Calculated properties

| formula | symmetry | case | functional | strain normal to the shear plane at 19.2% shear strain [%] | strain normal to the shear plane at 21% shear strain [%] |
|---|---|---|---|---|---|
| hexagonal Hf (hafnium metal) | P6₃/mmc, no. 194 | (0001)[21̄1̄0] shear loading, all other σ_ij = 0 | DFT (r2SCAN) | 1.3 | 1.3 |